Calculated properties

Task: estimate the r2SCAN molecular dynamics result for the recoil ejection of Cl from the surface of reconstructed amorphous InGaZnO4 with OH, plus 3.4 HCl per nm² (one trajectory with 5.656 eV imparted along the outward normal to the topmost atom, Cl, held to the surface by 1 Cl-Zn bond, 1.16 nm² surface cell at 0 K) (remark: the fragment may still share charge with the slab where its flight was stopped; a learned potential made the glass).
Answer: rise of the Cl (at 10.3 fs) 0.56 Å, rise of the Cl (at 19.3 fs) 1.02 Å, rise of the Cl (at 29.8 fs) 1.51 Å, rise of the Cl (at 41.8 fs) 2.00 Å, rise of the Cl (at 56.8 fs) 2.54 Å and rise of the Cl (at 71.8 fs) 3.01 Å